DFT results

Compound, Case, Theory, Pd Bader charge (ground state) [e], "Final-state partial charge on Pd from Bader analysis, including the charge of the core hole [e]"
adsorbate-free Pd(111), "surface Pd atom (bonded to 9 Pd, and to O of the adsorbate; 0.1 Å above the adsorbate-free surface's top heavy atom) beside intact adsorbed iPrOH, θ = 0.95 nm⁻²", r2SCAN on r2SCAN+rVV10 geometries, 0.10, 0.26